Within r²SCAN, Sr12Au6N (R-3) is found to have a Sr 4d contribution to N(E_F) in states per eV per Sr atom of 0.51, an Au 5d contribution to N(E_F) in states per eV per Au atom of 0.023 and a N 2p contribution to N(E_F) in states per eV per N atom of 0.13.

Sr3Zn2Ge2 (C2/m) was studied in r²SCAN, where its Sr 4d contribution to N(E_F) in states per eV per Sr atom equals 0.47, its Zn 3d contribution to N(E_F) in states per eV per Zn atom equals 0.006, its Ge 4s contribution to N(E_F) in states per eV per Ge atom equals 0.033 and its Ge 4p contribution to N(E_F) in states per eV per Ge atom equals 0.41.